Calculations on NbWS3Te [P3m1] (+3% biaxial strain in the (0001) plane) with LDA yield a calculated band gap of 0.00 eV.